First-principles data

According to LDA, a sheet of 1T-CrTe2 (space group P-3m1) (2 layers) has a net magnetization of 0.79 μB/atom. At the LDA level, the (100) surface of HfMn<sub>2</sub>P<sub>2</sub> (space group #139) (5.7 Å slab) shows a net magnetization of 0.17 μB/atom.